DFT results

B2GP-PLYP-D3(BJ)//ωB97X-D3(BJ) predicts that gaseous Rh(CO)(N2) (name: carbonyl(dinitrogen)rhodium) (remark: not checked against measurements) has a vertical ionization energy of 7.92 eV, an adiabatic IP of 7.87 eV, a vertical electron affinity of 1.69 eV, an AEA of 2.06 eV and a negative-ion vertical detachment energy of 2.39 eV.

B2GP-PLYP-D3(BJ)//ωB97X-D3(BJ) predicts that gaseous NbF2 (name: niobium difluoride) (remark: not checked against measurements) has a vertical ionization energy of 8.20 eV, an adiabatic IP of 8.08 eV, a vertical electron affinity of 0.95 eV, an AEA of 1.00 eV and a negative-ion vertical detachment energy of 1.04 eV.

ωB97M-V//ωB97X-D3(BJ) predicts that gaseous Zr(SH)2 (name: bis(sulfanyl)zirconium) (remark: not checked against measurements; a ground state's spin is unsure) has a vertical ionization energy of 6.97 eV, an adiabatic IP of 6.79 eV, a vertical electron affinity of 1.31 eV and an AEA of 1.51 eV.

B2GP-PLYP-D3(BJ)//ωB97X-D3(BJ) gives gaseous MgH(vinyl) (name: hydrido(vinyl)magnesium) (remark: not checked against measurements) a vertical ionization energy of 9.21 eV, an adiabatic IP of 8.53 eV, an AEA of 0.15 eV and a negative-ion vertical detachment energy of 0.66 eV.

PBE0-D3(BJ)//ωB97X-D3(BJ) predicts that gaseous Co(EtCp)H (name: (ethylcyclopentadienyl)hydridocobalt) (remark: not checked against measurements) has a vertical ionization energy of 8.00 eV, an adiabatic ionisation potential (AIP) for forming the rearranged cation of 7.24 eV, a vertical electron affinity of 0.75 eV, an AEA of 0.94 eV and a negative-ion vertical detachment energy of 0.98 eV.

CCSD(T)//ωB97X-D3(BJ) predicts that gaseous PCl2(OiPr) (name: dichloro(isopropoxy)phosphine) (remark: not checked against measurements) has a vertical ionization energy of 10.06 eV, an adiabatic IP of 9.11 eV, an AEA of 0.78 eV and a negative-ion vertical detachment energy of 3.21 eV.

B2GP-PLYP-D3(BJ)//ωB97X-D3(BJ) gives gaseous IrOBr2 (name: dibromooxoiridium) (remark: not checked against measurements; spin-contaminated) a vertical ionization energy of 9.05 eV and a negative-ion vertical detachment energy of 3.24 eV.

CCSD(T)//ωB97X-D3(BJ) gives gaseous CH2=CF (name: 1-fluorovinyl radical) (remark: not checked against measurements) a vertical ionization energy of 10.54 eV, a vertical electron affinity of 0.76 eV and a negative-ion vertical detachment energy of 2.14 eV.

PBE0-D3(BJ)//ωB97X-D3(BJ) predicts that gaseous InMe(NH2)2 (name: diamido(methyl)indium) (remark: not checked against measurements) has a vertical ionization energy of 8.35 eV, an AEA of 0.32 eV and a negative-ion vertical detachment energy of 1.05 eV.

PBE0-D3(BJ)//ωB97X-D3(BJ) predicts that gaseous InBr3(NHMe2) (name: tribromo(dimethylamine)indium) (remark: not checked against measurements) has a vertical ionization energy of 9.60 eV, an ionization energy (adiabatic, cation in loosely held pieces) of 8.86 eV, a vertical electron affinity of 0.34 eV, an AEA of 1.56 eV and a negative-ion vertical detachment energy of 2.57 eV.

B2GP-PLYP-D3(BJ)//ωB97X-D3(BJ) predicts that gaseous Sb(SiMe3) (name: (trimethylsilyl)antimony) (remark: not checked against measurements) has a vertical ionization energy of 7.89 eV, an adiabatic ionisation potential (AIP) for forming the rearranged cation of 7.65 eV, a vertical electron affinity of 1.30 eV, an AEA of 1.43 eV and a negative-ion vertical detachment energy of 1.53 eV.

PBE0-D3(BJ)//ωB97X-D3(BJ) gives gaseous Ti(OiPr) (name: isopropoxotitanium) (remark: not checked against measurements; a ground state's spin is unsure) a vertical ionization energy of 6.22 eV, an adiabatic IP of 5.96 eV, a vertical electron affinity of 0.57 eV and an AEA of 0.62 eV.

B2GP-PLYP-D3(BJ)//ωB97X-D3(BJ) predicts that gaseous GaHMe2 (name: hydridodimethylgallium) has a vertical ionization energy of 9.84 eV.

B2GP-PLYP-D3(BJ)//ωB97X-D3(BJ) predicts that gaseous ReBr (name: rhenium monobromide) (remark: not checked against measurements; a ground state's spin is unsure) has a vertical ionization energy of 7.81 eV, an adiabatic IP of 7.54 eV, a vertical electron affinity of 1.90 eV and an AEA of 1.94 eV.

ωB97M-V//ωB97X-D3(BJ) gives gaseous AsHBr (name: bromohydridoarsenic) (remark: not checked against measurements) a vertical ionization energy of 8.84 eV, an adiabatic IP of 8.74 eV, a vertical electron affinity of 1.47 eV, an AEA of 1.61 eV and a negative-ion vertical detachment energy of 1.69 eV.

B2GP-PLYP-D3(BJ)//ωB97X-D3(BJ) gives gaseous CH2ClCH2Cl (name: 1,2-dichloroethane) a vertical ionization energy of 11.04 eV and an adiabatic IP of 10.55 eV.

B2GP-PLYP-D3(BJ)//ωB97X-D3(BJ) predicts that gaseous NHCl (name: chlorohydridonitrogen) (remark: not checked against measurements) has a vertical ionization energy of 10.75 eV, a vertical electron affinity of 1.00 eV, an AEA of 1.20 eV and a negative-ion vertical detachment energy of 1.34 eV.

B2GP-PLYP-D3(BJ)//ωB97X-D3(BJ) predicts that gaseous SiEt3 (name: triethylsilicon) (remark: not checked against measurements) has a vertical ionization energy of 6.99 eV, an adiabatic IP of 5.95 eV, a vertical electron affinity of 0.29 eV and a negative-ion vertical detachment energy of 1.44 eV.

B2GP-PLYP-D3(BJ)//ωB97X-D3(BJ) gives gaseous IrMe(CO)2 (name: dicarbonyl(methyl)iridium) (remark: not checked against measurements) a vertical ionization energy of 8.91 eV, an adiabatic IP of 8.23 eV, a vertical electron affinity of 1.42 eV, an AEA of 1.77 eV and a negative-ion vertical detachment energy of 2.11 eV.

B2GP-PLYP-D3(BJ)//ωB97X-D3(BJ) predicts that gaseous TaCl5(CO) (name: carbonylpentachlorotantalum) (remark: not checked against measurements) has a vertical ionization energy of 10.61 eV, an adiabatic IP of 10.03 eV, a vertical electron affinity of 2.13 eV, an AEA of 2.70 eV and a negative-ion vertical detachment energy of 3.16 eV.

PBE0-D3(BJ)//ωB97X-D3(BJ) predicts that gaseous CuH(hfac) (name: (hexafluoroacetylacetonato)hydridocopper) (remark: not checked against measurements) has a vertical ionization energy of 10.04 eV and an adiabatic ionisation potential (AIP) for forming the rearranged cation of 7.33 eV.

CCSD(T)//ωB97X-D3(BJ) gives gaseous BMe(NH3) (name: ammine(methyl)boron) (remark: not checked against measurements) a vertical ionization energy of 6.36 eV and an adiabatic IP of 5.93 eV.

r2SCAN-D4//ωB97X-D3(BJ) predicts that gaseous Fe(C4H6)(CO)2 (name: (butadiene)dicarbonyliron) (remark: not checked against measurements; a ground state's spin is unsure) has a vertical ionization energy of 7.84 eV, an adiabatic IP of 6.97 eV, a vertical electron affinity of 1.44 eV and an AEA of 1.98 eV.

CCSD(T)//ωB97X-D3(BJ) predicts that gaseous Ru(N2) (name: (dinitrogen)ruthenium) (remark: not checked against measurements) has a vertical ionization energy of 7.17 eV, an adiabatic IP of 6.94 eV, a vertical electron affinity of 1.04 eV, an AEA of 1.16 eV and a negative-ion vertical detachment energy of 1.16 eV.